We ran r2SCAN meta-GGA on a Si dangling bond (backed by three C) with added OH near the interface of SiO2 on the polar faces of 4H-SiC (model 3) (0.7 Å inside 4H-SiC from interface 1, SiO2/4H-SiC on the (0001) Si face) (remark: one site in one model; shallow levels aren't counted; a lower structure may be missing; its depth differs with its charge) and found that its lowest-energy charge state throughout the 4H-SiC gap is 0.00 e.